Simulation summary

| Compound | Case | Method | Remark | Log10 of the forward rate constant in s⁻¹ (200 °C) | Log10 of the forward rate constant in s⁻¹ (300 °C) | Log10 of the forward rate constant in s⁻¹ (400 °C) | Log10 of the backward rate constant in s⁻¹ (300 °C, per site at unit coverages) |
|---|---|---|---|---|---|---|---|
| reaction Ru(dmbd)* → Ru(CH3C(CH2)C(CH2)CH2)* + H* on Ru(10-15) | dmbd: 2,3-dimethylbutadiene | harmonic transition-state theory on optB88-vdW//rev-vdW-DF2 | the same calculation in rev-vdW-DF2 missed its lab check on barriers; the barrier may be too low, as DFT didn't follow the whole path | 8.9 | 9.6 | 10.1 | 4.3 |